First-principles data

Formula & Space group & Functional & Result \\
\hline
KNaZrSe3 & C2/c & r²SCAN+rVV10 shifted to the HSE06 gap & static refractive index n(0) 2.32; ion-clamped dielectric constant 5.36; n(589 nm) 2.59; Δn(λ → ∞) 0.223; double refraction for 589 nm light 0.369; direct absorption edge (α = 1 μm⁻¹) 2.47 eV \\
Ca6Bi2PS & P21/c & r²SCAN+rVV10 & heat of formation -1.32 eV per atom \\
Na4Ni(P2O7)F2 & Imma & r²SCAN+U & average Bader charge of Na 0.90 e; average Bader charge of Ni 1.43 e; average Bader charge of P 3.85 e; average Bader charge of O -1.58 e; average Bader charge of F -0.85 e \\
hexagonal LaNi$_2$Pt$_3$ & P6/mmm, hexagonal & r²SCAN & plasma energy 3.77 eV; r.m.s. Fermi speed 3.57 ×10⁵ m/s; ρλ 13.5 ×10⁻¹⁶ Ω m²; min. plasma freq. 3.70 eV; largest principal value of ω$_p$ 3.91 eV; ρ$_{0λ}$ along the best axis 12.0 ×10⁻¹⁶ Ω m² \\